Computed values

| Compound | System | Method | Remark | Transition-state energy relative to that on the clean surface, both referenced to the gas phase [eV] |
|---|---|---|---|---|
| reaction Mo(N(CH3)2)4* + H* → Mo(N(CH3)2)3* + HN(CH3)2* on Mo(110) precovered with 11.4 H per nm² | surface cell area 1.75 nm² | r²SCAN+rVV10//rev-vdW-DF2 | the same calculation in rev-vdW-DF2 missed its lab check on clean surfaces' barriers; the clean surface's cell may differ in width | 1.13 |
| CH₃OH* → CH₂OH* + H* on EtCp-precovered Ru(0001) (1.9 EtCp/nm²) | surface cell area 1.59 nm² | r²SCAN+rVV10//rev-vdW-DF2 | the same calculation in rev-vdW-DF2 missed its lab check on clean surfaces' barriers; it binds differently on the clean surface; the clean surface's cell may differ in width | 0.32 |